First-principles data

Mn-doped orthorhombic Pbcn Hf0.5Zr0.5O2 with 3.12% of cation sites doped and charge-compensating O vacancies on 1.56% of O sites, zero external stress, random alloy modelled by one Zr16Hf15MnO63 SQS; HSE06 on r²SCAN+rVV10 geometries (remark: not checked against measurements); highest filled level relative to the polar Pca21 phase's (aligned at the anions): 0.36 eV; lowest empty level relative to the polar Pca21 phase's (aligned at the anions): -0.06 eV